r2SCAN meta-GGA run on Ba3Sr4O7 in R-3m finished: D_calc = 5.50 g/cm^3, energy above the convex hull of competing phases = 23 meV per atom, cohesive energy of the solid = 5.22 eV per atom
r2SCAN meta-GGA run on FeCo4Ga in P3m1 finished: D_calc = 8.74 g/cm^3, energy above the convex hull of competing phases = 36 meV per atom, cohesive energy of the solid = 4.54 eV per atom, total DOS at the Fermi energy = 0.68 per eV per atom